* LaZn2In [Pmma], (0 0 1) facet, 7.7 Å film: DFT-r2SCAN surface energy 0.64 J m-2
* Pt8Al [I4/mmm], (1 0 0) facet, 8.3 Å film: MEAM (force field) surface energy 2.30 J m-2
* AuAsO4 [I-4], (1 0 0) facet, 15.1 Å film: PBEsol+D3(BJ) (remark: doubtful: it includes the strain energy of another functional's geometry) surface energy 0.48 J m-2
* Au5Cu [P-62m], (10-10) surface, 17.0 Å film: r2SCAN+SOC surface energy 1.11 J m-2